DFT results

α-In2Se3 monolayer, at -4% biaxial strain, in a form that is polar, but stacked as AbBaC, on the polar form's lattice / DFT-LDA (remark: not checked against measurements) / energy relative to the polar form 19.74 meV per 5-atom cell
an α-In2Se3-type monolayer of Ga2Se3, at -4% biaxial strain, in a form that is polar, but stacked as AbBaC, on the polar form's lattice / r2SCAN meta-GGA (remark: not checked against measurements) / energy relative to the polar form 16.27 meV per 5-atom cell
α-In2Se3-type In2S3 monolayer, in a form that is polar, but stacked as AbBaC, on the polar form's lattice / DFT-LDA (remark: not checked against measurements) / energy relative to the polar form 7.60 meV per 5-atom cell
α-In2Se3-type Ga2S3 monolayer, at -4% biaxial strain, in a form that is polar, but stacked as AbBaC, on the polar form's lattice / GGA-PBEsol (remark: not checked against measurements) / energy relative to the polar form 14.98 meV per 5-atom cell